{"formula": "NaAg4Br5", "sg": "C2/m", "case": "(100) surface, 12.0 Å film", "xc": "DFT (LDA)", "electron affinity (EA) [eV]": 5.43}
{"formula": "ε-GaTe", "sg": "P-6m2", "case": "2D form, 2-layer", "xc": "HSE06@PBE", "electron affinity (EA) [eV]": 3.62}
{"formula": "HfZrS4", "sg": "I-4m2", "case": "(100) surface, 10.1 Å film", "xc": "DFT (PBEsol)", "electron affinity (EA) [eV]": 5.21}
{"formula": "ordered CdSe0.5Te0.5(11-20) surface", "sg": "P3m1", "case": "film thickness 6.8 Å", "xc": "PBE+D3", "electron affinity (EA) [eV]": 3.98}
{"formula": "In2SeS", "sg": "P-3m1", "case": "sheet, 1 layer", "xc": "rSCAN", "remark": "doubtful", "electron affinity (EA) [eV]": 4.29}
{"formula": "β-Si3N4(0001) surface", "case": "film thickness 4.4 Å", "xc": "DFT (PBEsol)", "electron affinity (EA) [eV]": 4.63, "lab value": "Si3N4 (amorphous): electron affinity 2 eV"}
{"formula": "HfSiO4", "sg": "Cmmm", "case": "(010) surface, 13.0 Å film", "xc": "DFT (PBEsol)", "electron affinity (EA) [eV]": 5.62}
{"formula": "Al4TeSeS2", "case": "2D form", "xc": "BLYP+D3(BJ)", "remark": "doubtful", "electron affinity (EA) [eV]": 3.51}
{"formula": "ordered Ge0.25Si0.75(11-20) surface", "sg": "P3m1", "case": "11.7-Å-thick slab passivated with hydrogen", "xc": "DFT (PBE)", "electron affinity (EA) [eV]": 3.42}
{"formula": "InAl2As3(0 1 0) surface", "sg": "Imm2", "case": "film thickness 6.2 Å", "xc": "SCAN", "electron affinity (EA) [eV]": 4.98}
{"formula": "monoclinic InGaO3(1 0 0) surface", "case": "film thickness 12.7 Å", "xc": "TPSS", "electron affinity (EA) [eV]": 4.67}
{"formula": "ZrPtSi(1 1 0) surface", "sg": "F-43m", "case": "film thickness 10.8 Å", "xc": "DFT (PBE)", "electron affinity (EA) [eV]": 3.72}
{"formula": "PbCl2-type ThS2", "sg": "Pnma", "case": "(001) surface, 8.6 Å film", "xc": "r2SCAN+D3(BJ)", "electron affinity (EA) [eV]": 3.68}
{"formula": "Cu4OSe(1 1 0) surface", "sg": "P-43m", "case": "film thickness 9.9 Å", "xc": "hybrid DFT (HSE06)", "electron affinity (EA) [eV]": 5.19}
{"formula": "GaSe", "case": "2D form", "xc": "HSE06@PBE", "electron affinity (EA) [eV]": 3.60}
{"formula": "zinc blende Si0.5Ge0.5(1 1 0) surface", "case": "11.9-Å-thick slab passivated with hydrogen", "xc": "PBE0@PBE", "electron affinity (EA) [eV]": 2.88}
{"formula": "cubic Na3SbSe4(0 0 1) surface", "sg": "I-43m", "case": "film thickness 14.8 Å", "xc": "revPBE+D3(BJ)", "electron affinity (EA) [eV]": 4.59}
{"formula": "ordered PbSe0.8Te0.2(1 0 0) surface", "sg": "C2/m", "case": "film thickness 18.9 Å", "xc": "optB86b-vdW", "electron affinity (EA) [eV]": 4.12}
{"formula": "sinoite (Si2N2O)", "case": "(0 1 0) facet, film thickness 5.5 Å", "xc": "r2SCAN+D3(BJ)", "electron affinity (EA) [eV]": 3.41}
{"formula": "ordered GeS0.5Se0.5", "sg": "Pmc21", "case": "2D form, 3-layer", "xc": "rVV10", "remark": "doubtful", "electron affinity (EA) [eV]": 3.58}
{"formula": "MgZnTe2", "sg": "P3m1", "case": "(11-20) surface, 13.4 Å film", "xc": "DFT (PBEsol)", "electron affinity (EA) [eV]": 3.72}
{"formula": "MgTiO3", "case": "arsenic substituting for oxygen in a sheet, substituted fraction x = 1/18", "xc": "WC", "remark": "doubtful", "electron affinity (EA) [eV]": 3.18}
{"formula": "BiSb", "sg": "R3m", "case": "(11-20) surface, 9.0 Å film", "xc": "DFT (PBE)", "electron affinity (EA) [eV]": 4.21}
{"formula": "GeSiN2O(0 1 0) surface", "sg": "Cc", "case": "film thickness 8.5 Å", "xc": "HSE06@PBE", "electron affinity (EA) [eV]": 3.87}